compound  symmetry  case  functional  remark  result
Ge2 Ni1 Pt3 Si2  Pm  -  PBE  doubtful: it includes the strain energy of another functional's geometry  formation energy -0.48 eV per atom
Cd1 Se2 Sn1  -  two-dimensional structure  HSE06  doubtful  ionization potential 5.03 eV